Calculated properties

DFT-r2SCAN predicts that Ca₃AuAl₃Sn₂ (P-62m, #189) has a Fermi-level density of states of 0.17 per eV per atom.